Simulation summary

[DD-r2SCANH with spin-orbit coupling] monoclinic Cs2CaSnO4 [P2_1/m, monoclinic]: calculated bandgap = 6.05 eV
[HSE06 hybrid DFT] CsSn2Cl5 [Ima2]: calculated bandgap = 3.94 eV
[r2SCAN meta-GGA] monoclinic NaLaNb4O12 [Pm, monoclinic]: calculated bandgap = 2.62 eV
[HSE06 hybrid DFT] orthorhombic ordered Hf0.5Zr0.5NI [Pmm2, orthorhombic]: calculated bandgap = 2.38 eV
[HSE06 hybrid DFT] orthorhombic Li3IrH4 [Cmcm, orthorhombic]: calculated bandgap = 0.65 eV
[DD-RSH-CAM with spin-orbit coupling] tetragonal LiBaInAs2 [I-4m2, tetragonal]: calculated bandgap = 0.88 eV
[HSE06+D3] rhombohedral InSeI [R3m, rhombohedral]: calculated bandgap = 1.14 eV
[HSE06 hybrid DFT] orthorhombic CsCr2NS2 [Pmm2, orthorhombic]: calculated bandgap = 0.73 eV
[HSE06 hybrid DFT] tetragonal Ag2MgGeSe4 [I-42m, tetragonal]: calculated bandgap = 1.16 eV
[r2SCAN+rVV10] trigonal Pb2As [P-3m1, trigonal]: calculated bandgap = 0.00 eV
[HSE06+D3] matlockite-type PbIF: calculated bandgap = 2.48 eV
[HSE06 hybrid DFT] orthorhombic Ti2O3(SO4) [F222, orthorhombic]: calculated bandgap = 4.26 eV
[GW (G0W0@r2SCAN)] rhombohedral InGeCl3 [R3m, rhombohedral]: calculated bandgap = 2.82 eV
[HSE06 hybrid DFT] trigonal LuAlCO [P3m1, trigonal]: calculated bandgap = 2.18 eV
[HSE06 hybrid DFT] hexagonal NaGeN [P6_3mc, hexagonal]: calculated bandgap = 2.48 eV
[HSE06 hybrid DFT] hexagonal CdXe3 [P6_3/mmc, hexagonal]: calculated bandgap = 4.02 eV